r²SCAN + Kubo-Greenwood on PBEsol geometries predicts that randomly placed Zn atoms on Cu sites in Cu (space group Fm-3m) (12.0 per 100 lattice sites, atoms at rest, averaged over directions) has a residual (zero-temperature) resistivity of 1.9 μΩ·cm and a concentration-normalised residual resistivity of the defects of 0.16 μΩ cm per % of sites.

PBEsol + Kubo-Greenwood predicts that P randomly substituted for Al in nickel monoaluminide (space group Pm3̄m) (6.1 defects per 100 lattice sites, i.e. 12% of the Al sublattice, static lattice, directionally averaged) has a residual (zero-temperature) resistivity of 22.6 μΩ·cm and a concentration-normalised residual resistivity of the defects of 3.7 μΩ cm per % of sites.

LDA + Kubo-Greenwood on PBEsol geometries gives Ru randomly substituted for Al in Ru₂Al₃ (space group I4/mmm) (defect site fraction 6.0/100 overall, 10% on Al sites, FM initial guess, static ions, mean over x, y and z, σ = σ_↑ + σ_↓) (remark: over 15% unsure, as the sampled cells differ; spin mixing could raise it) a residual (zero-temperature) resistivity of 180 μΩ·cm and a concentration-normalised residual resistivity of the defects of 30 μΩ cm per % of sites.

PBEsol + Kubo-Greenwood predicts that Al randomly substituted for Si in titanium disilicide (space group Fddd) (6.2 defects per 100 lattice sites, i.e. 9% of the Si sublattice, static lattice, directionally averaged) has a residual (zero-temperature) resistivity of 16.3 μΩ·cm and a concentration-normalised residual resistivity of the defects of 2.6 μΩ cm per % of sites.

r²SCAN + Kubo-Greenwood on PBEsol geometries gives randomly placed Mg atoms on Al sites in RhAl (space group Pm-3m) (11.8 per 100 lattice sites, or 24% of the Al sites, atoms at rest, averaged over directions) (remark: over 15% unsure, as the sampled cells differ; the extrapolation to zero broadening is over 20% unsure) a residual (zero-temperature) resistivity of 6.2 μΩ·cm and a concentration-normalised residual resistivity of the defects of 0.53 μΩ cm per % of sites.

PBEsol + Kubo-Greenwood gives Ti₃₀Al₄₅C₂₅ with an amorphous structure (generated by the melt-quench method, ionic motion neglected) (remark: the same calculation in r2SCAN missed its lab check on glasses; some light atoms bonded to each other; a learned potential made the glass) a ρ(T → 0) of 179 μΩ·cm.

PBEsol + Kubo-Greenwood gives Ti₅₄N₃₆O₁₀ with an amorphous structure (generated by the melt-quench method, ionic motion neglected) (remark: the same calculation in r2SCAN missed its lab check on glasses; one sample is partly crystalline; a learned potential made the glass) a ρ(T → 0) of 241 μΩ·cm.

PBEsol + Kubo-Greenwood gives Ti₃₆Si₂₄C₄₀ with an amorphous structure (generated by the melt-quench method, ionic motion neglected) (remark: the same calculation in r2SCAN missed its lab check on glasses; glasses richer in Si come out far too low; some light atoms bonded to each other; not fully relaxed; a learned potential made the glass) a ρ(T → 0) of 230 μΩ·cm.

PBEsol + Kubo-Greenwood predicts that randomly placed I atoms on Mo sites in Mo (space group Im-3m) (6.0 per 100 lattice sites, atoms at rest, averaged over directions) has a residual (zero-temperature) resistivity of 48.1 μΩ·cm and a concentration-normalised residual resistivity of the defects of 8.0 μΩ cm per % of sites.

PBEsol + Kubo-Greenwood gives Ti₆₀Al₁₅N₂₅ with an amorphous structure (generated by the melt-quench method, ionic motion neglected) (remark: the same calculation in r2SCAN missed its lab check on glasses; a learned potential made the glass) a ρ(T → 0) of 208 μΩ·cm.

LDA + Kubo-Greenwood on PBEsol geometries gives Al randomly substituted for Si in cobalt disilicide (space group Fm3̄m) (5.8 defects per 100 lattice sites, i.e. 9% of the Si sublattice, static lattice, directionally averaged) (remark: the extrapolation to zero broadening is over 20% unsure) a residual (zero-temperature) resistivity of 8.0 μΩ·cm and a concentration-normalised residual resistivity of the defects of 1.4 μΩ cm per % of sites.

PBEsol + Kubo-Greenwood predicts that Ru randomly substituted for W in tungsten monocarbide (space group P6̄m2) (11.8 defects per 100 lattice sites, i.e. 24% of the W sublattice, static lattice, directionally averaged) has a residual (zero-temperature) resistivity of 167 μΩ·cm and a concentration-normalised residual resistivity of the defects of 14 μΩ cm per % of sites.

LDA + Kubo-Greenwood on PBEsol geometries predicts that Nb randomly substituted for Al in aluminium (space group Fm3̄m) (5.8 defects per 100 lattice sites, static lattice, directionally averaged) has a residual (zero-temperature) resistivity of 41.5 μΩ·cm and a concentration-normalised residual resistivity of the defects of 7.2 μΩ cm per % of sites.

r²SCAN + Kubo-Greenwood on PBEsol geometries predicts that randomly distributed O interstitials in cobalt monoaluminide (space group Pm3̄m) (defect-to-lattice-site ratio 11.8:100, initial spin moments aligned parallel, no thermal displacements, directional average, majority and minority spin channels as parallel resistors) (remark: not checked against measurements; spin mixing could raise it; some moments ended antiparallel, which may not be the lowest order; the interstitials may not be on their most stable site; another site could change it twofold or more; not fully relaxed; this functional tends to overestimate metals' moments) has a residual (zero-temperature) resistivity of 255 μΩ·cm and a concentration-normalised residual resistivity of the defects of 22 μΩ cm per % of sites.

PBEsol + Kubo-Greenwood predicts that Mo₅₄Si₃₆N₁₀ with an amorphous structure (generated by the melt-quench method, ionic motion neglected) (remark: the same calculation in r2SCAN missed its lab check on glasses; quenched so fast that a real film may be bonded otherwise; a learned potential made the glass) has a ρ(T → 0) of 176 μΩ·cm.

LDA + Kubo-Greenwood on PBEsol geometries gives Cu randomly substituted for W in wolfram (space group Im3̄m) (6.0 defects per 100 lattice sites, static lattice, directionally averaged) (remark: spin-orbit coupling, which is left out, would probably raise it) a residual (zero-temperature) resistivity of 38.1 μΩ·cm and a concentration-normalised residual resistivity of the defects of 6.4 μΩ cm per % of sites.